Compound  Case  Functional  Remark  Result
TiN(111), with a full layer of O in the places of the next N, and H on one O in three  surface Ti atom (bonded to 3 O, and to Cl of the adsorbate; 0.6 Å above the adsorbate-free surface's top heavy atom) beside adsorbed atomic Cl, coverage 1.08 per nm²  r2SCAN+rVV10  an idealized termination; a bond of the surface opens  shortest bond length Ti-O 1.79 Å; longest bond length Ti-O 1.97 Å; bond length Ti-Cl (to the adsorbate) 2.22 Å
chlorinated rutile TiO2(110), with 2.6 terminal Cl and 2.6 bridging Cl per nm²  surface Ti atom (bonded to 5 O; 2.7 Å below the surface's top heavy atom; one of 3 alike)  r2SCAN+rVV10  -  shortest bond length Ti-O 1.77 Å; longest bond length Ti-O 1.95 Å
pristine RuAl(110)  Ti atom (bonded to 4 O, and to Ru of the surface) of intact adsorbed Ti(OMe)4, adsorbate coverage of 1.00 per nm²  r2SCAN+rVV10  -  shortest bond length Ti-O 1.81 Å; longest bond length Ti-O 2.07 Å; bond length Ti-Ru (to the surface) 2.37 Å; height above the adsorbate-free surface's top heavy atom 2.0 Å
gaseous (cyclopentadienyl)trimethoxotitanium (TiCp(OMe)3)  Ti atom (bonded to 3 O and 5 C), gas phase, single molecule  r2SCAN+rVV10  -  shortest bond length Ti-O 1.81 Å; longest bond length Ti-O 1.83 Å; shortest bond length Ti-C 2.38 Å; longest bond length Ti-C 2.41 Å